Simulation summary

1. one He atom on free-standing pristine hexagonal bilayer SiO2, in its physisorption well: HSE06-D3(BJ) on r2SCAN+rVV10 geometries theoretical electronic bandgap at the Gamma point (periodic sheet, 84 atoms) 7.34 eV
2. one H2O molecule on free-standing monolayer 1H-WS2 with two S vacancies, one in each face and as close as they can be, in its physisorption well: HSE06-D3(BJ) on r2SCAN+rVV10 geometries (remark: the molecule can also react with the sheet) theoretical electronic bandgap at the Gamma point (periodic sheet, 79 atoms) 1.80 eV
3. one Ne atom on free-standing monolayer h-BN with a six-atom hole (one ring) whose 6 rim atoms each carry one H, in its physisorption well: HSE06-D3(BJ) on r2SCAN+rVV10 geometries theoretical electronic bandgap at the Gamma point (periodic sheet, 72 atoms) 5.65 eV
4. isolated O atom on suspended pristine monolayer h-BN, in its as-landed position: r2SCAN+rVV10 theoretical electronic bandgap at the Gamma point (periodic sheet, 72 atoms) 3.98 eV